Computed values

| Crystal | Space group | Case | Theory | Remark | Result |
|---|---|---|---|---|---|
| MoO2 | Fm-3m | - | r2SCAN+SOC | - | largest spin moment on one atom 1.811 μB; largest orbital moment on one atom, in size 0.060 μB |
| tetragonal W5As4 | I4/m | (110) face, 20.3 Å film | HISS | - | calculated band gap 0.00 eV |
| tetragonal AgPt8 | I4/mmm | (100) face, 15.1 Å film | EAM (force field) | - | surface energy 1.88 J/m2 |
| monoclinic LaKGeS4 | P21 | S_{i}^{0}, 28-atom cell, from the pure elements | DFT (LDA) | doubtful: it includes the strain energy of another functional's geometry | formation energy 0.11 eV |